First-principles data

Formula  Case  Functional  Remark  ¹⁷O quadrupolar coupling constant C_Q [MHz]  Quadrupolar asymmetry parameter ηQ
a-InGaZnO4 (low density, 4.75 g/cc)  O atom (bonded to 1 In, 1 Ga and 2 Zn; 2.41 Å from the defect) at interstitial H (charge -1; as H on metal; nearest metals In at 1.9 Å, Zn at 1.9 Å, In at 2.3 Å, Ga at 3.1 Å and In at 3.3 Å)  r2SCAN meta-GGA  such values missed their lab check; a learned potential made the glass; usually not the lowest form at this charge; includes a lasting rearrangement of the glass  -2.54  0.79